compound, symmetry, case, theory, volume [Å³/atom]
ZrTi2CoSi4, Pm, -, revPBE, 15.6
Pb3HfTi2O9, Cmmm, at p = 8 GPa, PBEsol, 12.2